DFT results

| Formula | Space group | Theory | net spin moment [Bohr magnetons per atom] |
|---|---|---|---|
| AgKS | No. 63 | HSE06 | 0.0 |
| Fe$_{6}$ZnO$_{7}$ | No. 148 | r2SCAN+U | 0.0 |
| Ba$_{3}$Ge$_{2}$C$_{6}$H$_{3}$ | No. 156 | r2SCAN | 0.0 |
| RuNb | No. 123 | r2SCAN | 0.0 |
| HfSbTe | No. 71 | r2SCAN | 0.0 |
| HfZnN$_{2}$ | No. 156 | r2SCAN | 0.0 |
| AlSbI$_{5}$ | No. 5 | r2SCAN+D4 | 0.0 |
| hexagonal lithium cadmium borate | - | r2SCAN | 0.0 |
| Lu$_{2}$Se$_{2}$ClF | No. 63 | rev-vdW-DF2 | 0.0 |
| PtNiBa$_{2}$O$_{6}$ | No. 164 | r2SCAN+U | 0.0 |
| WVCsO$_{6}$ | No. 1 | r2SCAN | 0.0 |
| In$_{3}$TlI$_{4}$ | No. 25 | r2SCAN+rVV10 | 0.0 |
| Hf$_{5}$Te$_{4}$ | No. 87 | r2SCAN | 0.0 |
| Ti2Ni2In | P4/mbm | r2SCAN+rVV10 | 0.0 |
| Pt$_{5}$Pd$_{3}$P | No. 63 | PBEsol | 0.0 |
| SnBaS$_{2}$ | No. 14 | r2SCAN | 0.0 |